{"compound": "Hf(NH₂)F₄* + H* → Hf(NH₂)F₃* + HF* on HfN(100) (Hf/N termination)", "method": "RPBE//rev-vdW-DF2", "remark": "a much lower path may exist; the path's real top is probably higher; probably too high; only an estimate, as no saddle converged; a reactant or product has no intact minimum", "activation energy Ea (reference: reactants adsorbed separately) [eV]": 4.25}
{"compound": "gaseous SnF2(NH2)", "system": "name: amidodifluorotin", "method": "binary-encounter-Bethe (BEB) theory on G0W0 levels//ωB97X-D3(BJ)", "remark": "not checked against measurements", "σ_ion (total, electron impact, 70 eV) [Å²]": 8.37, "σ_ion (total, electron impact, 100 eV) [Å²]": 8.49, "σ_ion (total, electron impact, 200 eV) [Å²]": 7.19, "σ_ion (total, electron impact, 500 eV) [Å²]": 4.47, "σ_ion (total, electron impact, 1000 eV) [Å²]": 2.77}